When Fe8B3C (P422) is calculated with LDA (remark: doubtful: it includes the strain energy of another functional's geometry), the enthalpy of formation is -0.2 eV per atom.
When SrPt3In2 (P6/mmm) is calculated with r2SCAN, the enthalpy of formation is -0.8 eV per atom.
We ran HSE06+D3(BJ) on Pt4Se3S5 (P3m1) (remark: doubtful: it relaxed to a cell whose proportions differ from the given one's by over 8%) and found that its enthalpy of formation is -0.5 eV per atom.
We ran PET-MAD-S 1.6 (machine-learned potential) on AlB3P2Sb2 (Cmm2) and found that its enthalpy of formation is 0.1 eV per atom.
When Ga4N2AsSb (Pmm2) is calculated with PET-OMAD-S (machine-learned potential), the enthalpy of formation is -0.1 eV per atom.
We ran PBEsol on RbNa2H3 (Immm) and found that its enthalpy of formation is -0.2 eV per atom.
We ran PBEsol on CaMgLi (I4mm) and found that its enthalpy of formation is 0.0 eV per atom.
We ran PBEsol on Ti2TaNbC4 (Pmm2) and found that its enthalpy of formation is -0.8 eV per atom.
We ran PBEsol on Ba2YAlO5 (Imma) and found that its enthalpy of formation is -3.1 eV per atom.
When SrScPd2Al (I-4m2) is calculated with HSE06, the enthalpy of formation is -0.8 eV per atom.
When Sr2Cu2CdO2S2 (I4/mmm) is calculated with MACE-MPA-0 (machine-learned potential), the enthalpy of formation is -1.3 eV per atom.
When Gd2Cu2GeSn (P-6m2) is calculated with SevenNet-l3i5 (machine-learned potential), the enthalpy of formation is -0.6 eV per atom.
We ran rev-vdW-DF2 on As4O7 (P-1) (remark: doubtful: it includes the strain energy of another functional's geometry) and found that its enthalpy of formation is -1.2 eV per atom.
We ran r²SCAN+rVV10 on MgAl2ZrO6 (P-3m1) and found that its enthalpy of formation is -3.2 eV per atom.
We ran r2SCAN on Zr3VC2N2 (P-6m2) and found that its enthalpy of formation is -1.3 eV per atom.
When CdPb3S2Se2 (Pmm2) is calculated with PBEsol, the enthalpy of formation is -0.5 eV per atom.
When Ba2Sb2Se5 (P21/c) is calculated with r2SCAN, the enthalpy of formation is -1.2 eV per atom.
When Cu4Zn3Al (I4/mmm) is calculated with WC, the enthalpy of formation is -0.2 eV per atom.
We ran vdW-DF-C09 on TaVO5 (P-1) and found that its enthalpy of formation is -2.8 eV per atom.
We ran LDA on Cr3VCN (Imm2) (remark: doubtful: it includes the strain energy of another functional's geometry) and found that its enthalpy of formation is -0.4 eV per atom.
We ran PBEsol on InAlB2Sb4 (Pmm2) and found that its enthalpy of formation is 0.4 eV per atom.
We ran LDA on B20 CoSi (P213) and found that its enthalpy of formation is -0.7 eV per atom. As measured, it has a formation enthalpy of -100 kJ/mol (298 K).
We ran MACE-MPA-0 (machine-learned potential) on Sr2CaI6 (P-62m) and found that its enthalpy of formation is -1.7 eV per atom.
When MgIn2SeS3 (P1) is calculated with PBEsol, the enthalpy of formation is -0.8 eV per atom.
When Y2Se3 (C2/c) is calculated with AM05 (remark: doubtful: it includes the strain energy of another functional's geometry), the enthalpy of formation is -1.9 eV per atom.
We ran SevenNet-l3i5 (machine-learned potential) on WHfSi2 (Imm2) and found that its enthalpy of formation is -0.3 eV per atom.
When W2ZnSi3 (P4mm) is calculated with HSE06 (remark: doubtful: it includes the strain energy of another functional's geometry), the enthalpy of formation is 0.0 eV per atom.
When Ca2MgSe3 (Immm) is calculated with MACE-MPA-0 (machine-learned potential), the enthalpy of formation is -1.7 eV per atom.
We ran r²SCAN+SOC on Zr4Ta3TiGe4 (I-42m) and found that its enthalpy of formation is -0.7 eV per atom.
We ran r2SCAN on CaZrPd2 (P4/mmm) and found that its enthalpy of formation is -0.7 eV per atom.
We ran r2SCAN on HfScCu (I4mm) and found that its enthalpy of formation is -0.1 eV per atom.
When YRu2GeSi (I4mm) is calculated with r2SCAN, the enthalpy of formation is -0.9 eV per atom.